{"compound": "Cl diffusion along the Σ5 (001) twist grain boundary in fcc Cu", "method": "DFT (PBEsol)", "remark": "the same calculation in r2SCAN missed its lab check; may depend on the cell's width", "Em of the Cl interstitial/interstitialcy along [310] [eV]": 0.49, "Em of the Cl interstitial/interstitialcy along [-130] [eV]": 0.49}